Calculated properties

| crystal | system | method | remark | initial-state Ga 1s binding-energy shift (relative to its element's mean in the defect-free film) [eV] | initial-state Ga 1s binding-energy shift (relative to the same atom without the defect) [eV] |
|---|---|---|---|---|---|
| low-density non-crystalline InGaZnO4 (mass density 4.75 g/cm³) | Ga atom (bonded to 4 O; 2.42 Å from the defect) at interstitial H (charge +1; as a hydroxyl; nearest metals Ga at 2.4 Å, Zn at 2.5 Å, Zn at 2.7 Å, Zn at 2.7 Å and Zn at 3.2 Å) | r2SCAN | not checked against measurements; a learned potential made the glass; without the cell's charged background, about 0.2 eV higher per unit of positive charge; with the core hole its sign may differ | 0.25 | 0.46 |